1. Ba2RhTaO6 (Fm-3m, No. 225): PBEsol (remark: doubtful) average electron effective mass 0.43 m_0
2. CsRb2KI4 (Cmmm, No. 65): PBEsol average electron effective mass 0.33 m_0
3. CdZn5STe3Se2 (Cm, No. 8): PBEsol average electron effective mass 0.09 m_0
4. CsRb3Au2HCl (Pm, No. 6): LMBJ average electron effective mass 0.74 m_0
5. Ba4SnSiS8 (Pm, No. 6): PBEsol average electron effective mass 0.62 m_0
6. BaCuAgSnS3Se (P1): r2SCAN average electron effective mass 0.33 m_0
7. AgAlSiO4 (I-4, No. 82): r2SCAN average electron effective mass 0.46 m_0
8. CdZn3Te2Se2 (Pmm2, No. 25): r2SCAN average electron effective mass 0.11 m_0
9. K2Ga2S2TeSe (Pm): PBEsol average electron effective mass 0.29 m_0
10. CdHgSTe (Cm, No. 8): HSE06 average electron effective mass 0.07 m_0
11. AlAsS3Se (P1): MGGAC average electron effective mass 0.70 m_0
12. Zn3Se2Te (P3m1, No. 156): r²SCAN-L average electron effective mass 0.12 m_0
13. Sr2Se3 (I41md, No. 109): PBEsol (remark: doubtful: the gap is so narrow that the bands may be inverted) average electron effective mass 0.31 m_0
14. SrInP (P3m1, No. 156): BLYP+D3 average electron effective mass 0.25 m_0
15. CaZnOTe (P63mc, No. 186): r2SCAN average electron effective mass 0.27 m_0
16. LuNbO4 (Pban): r2SCAN average electron effective mass 3.36 m_0
17. HfSn2S3Se3 (R3, No. 146): LDA (remark: doubtful: the gap is so narrow that the bands may be inverted) average electron effective mass 0.48 m_0
18. Li4Mg3ZnAs4 (P-43m, No. 215): r2SCAN average electron effective mass 0.31 m_0
19. CsRbCu2BrCl3 (Cm, No. 8): PBEsol+D3(BJ) average electron effective mass 0.35 m_0
20. Li4Sr3SnGeN6 (Cm): LDA average electron effective mass 0.28 m_0
21. Cu2ZnGeSe4 (I-4): HSE06 average electron effective mass 0.12 m_0
22. Ca3CdO4 (Pmmm): LDA (VWN) average electron effective mass 0.34 m_0
23. InSiS3 (C2/m, No. 12): LDA average electron effective mass 0.41 m_0
24. CsLuO2 (P63/mmc): r2SCAN average electron effective mass 0.45 m_0